LAK with a full core hole on r²SCAN geometries predicts that an O atom (neighbours Zn at 1.96 Å (which has 4 O), In at 2.02 Å (4 O), In at 2.12 Å (5 O)) in amorphous In-Ga-Zn oxide (In:Ga:Zn = 5:1:6) (defect-free, quenched sample 3, 1 eV broadening, energy scale calibrated to ZnO's measured peak) (remark: not checked against measurements; a learned potential made the glass) has an O K-edge XAS peak cross-section (1st of 3 peaks) of 1.02 Mb, an O K-edge XAS intensity at the top of peak 2 of 3 (as a cross section) of 0.62 Mb and an oxygen K-edge X-ray absorption cross section at peak 3 of 3 of 0.62 Mb.

RPBE ΔSCF on r²SCAN+rVV10 geometries predicts that a surface Al atom (bonded to 6 Ru and 3 Al, and to Cl of the adsorbate; level with the adsorbate-free surface's top heavy atom; one of 2 alike) beside reacted WCl5 (split into Cl3W (on Al and Ru) and 2 × Cl (on Al and Ru)) on bare RuAl(110) (coverage 1.00 per nm²) (remark: its lab check passed, but had no case like this; its calibration, in a metal, may not carry over; other products may be lower) has an Al 2p3/2 core-level binding energy (CLBE, Fermi-level reference, aligned to one measured peak) of 72.32 eV.

HISS predicts that a Si dangling bond (backed by three Si, a centre of the Pb family) near the interface of Si(001)/SiO2 interface, model 2 (1.1 Å into the Si from interface 1, total charge 0, reaction: Si• + H2 → Si-H + H) (remark: one path at one site in one model; the released atom ends up bonded, not free; the same calculation in HSE06 missed its lab check) has a barrier for the forward reaction of 1.08 eV.

r²SCAN predicts that C on O's site next to N on O's site in monoclinic HfO2 [P21/c] (in its lowest form at each charge) (remark: not checked against measurements) has a min eig(Pij), elastic dipole tensor, q = +3, EF − E_VBM = 0 (positive for expansion) of 0.7 eV, an elastic dipole tensor, middle principal component, q = +3, EF at VBM, positive if the defect expands the lattice of 6.3 eV and a largest elastic dipole eigenvalue at charge +3, Fermi energy at the valence-band maximum (positive if the lattice expands) of 12.4 eV.

HISS predicts that V_O in a-InGaZnO4 (EF at the CBM, referenced to ½O2) (remark: a learned potential made the glass; not checked against measurements) has a SD over samples of E_f,min + Em,LR, q = +2 of 0.18 eV.

r²SCAN+rVV10 gives P21/c Hf0.5Zr0.5O2 with 6.25% of the cations replaced by Sr, charge-balanced by O vacancies at 3.12% site concentration (polar-phase (111) in-plane lattice, ε∥ = 0%, this phase in its lowest-energy epitaxial orientation, single quasirandom Hf15Zr15Sr2O62 supercell) (remark: the monoclinic phase is strongly distorted) a mean Z* of Sr of 2.66 e, a mean Z* of Hf of 5.18 e, a mean Z* of Zr of 5.22 e and a mean Z* of O of -2.60 e.

r²SCAN gives Ti incorporated on the Co sublattice (TiCo) in B20 CoSi (remark: not checked against measurements) a V_rel of 10.4 Å^3, a solute local moment of 0.6 Bohr magnetons, a change in total magnetic moment due to the defect of 2.9 Bohr magnetons, a dE_f/dε for biaxial strain in the (001) plane, tension positive of -197 meV/% and a strain derivative of the defect formation energy under uniaxial tension along [100] of -71 meV/%.

r²SCAN predicts that LuNiC2 [Amm2] (r²SCAN geometry, a < b < c setting) (remark: the lattice has imaginary phonons at 295 K in one or more functionals) has an average Fermi velocity of 4.95 ×10⁵ m/s.

B2GP-PLYP-D3(BJ)//ωB97X-D3(BJ) gives the gas-phase dissociative ionization e⁻ + C6H6 → Ph⁺ + H + 2 e⁻ (parent molecule: benzene) (remark: this method's mean absolute error is over its lab check's limit) a thermodynamic threshold (T = 0 K) of 12.94 eV.

B2GP-PLYP-D3(BJ)//ωB97X-D3(BJ) predicts that the dissociative attachment process e + CH2SH → H + H2CS⁻ in the gas phase (parent molecule: sulfanylmethyl radical) (remark: not checked against measurements) has a thermodynamic threshold (T = 0 K) of 1.32 eV.

r²SCAN predicts that slip by [100] on (001) in ZrSi2 [Cmcm] (between atomic planes 1.83 Å apart, axes c < a < b) (remark: not checked against measurements) has a γus (normal relaxation only) of 1941 mJ/m², a position of the unstable stacking fault as a fraction of the slip vector (normal relaxation only) of 0.5 and a peak restoring shear stress from the GSFE curve, normal-only relaxation of 21.96 GPa.

r²SCAN predicts that N on O's site next to O on N's site in Si2N2O [Cmc21] (charge -2) (remark: such values missed their lab check; the frozen core may make Si's shifts 10 to 20% too large) has a Si 2p EB(defective) − EB(pristine) in the initial-state picture for an atom 1.3 Å from the defect centre of -1.84 eV, a Si 2p EB(defective) − EB(pristine) in the initial-state picture for an atom 1.7 Å from the defect centre of -1.65 eV, a Si 2p EB(defective) − EB(pristine) in the initial-state picture for an atom 2.4 Å from the defect centre of -1.61 eV, a Si 2p EB(defective) − EB(pristine) in the initial-state picture for an atom 2.8 Å from the defect centre of -1.33 eV, a Si 2p EB(defective) − EB(pristine) in the initial-state picture for an atom 3.2 Å from the defect centre of -1.30 eV and a Si 2p EB(defective) − EB(pristine) in the initial-state picture for an atom 3.4 Å from the defect centre of -1.06 eV.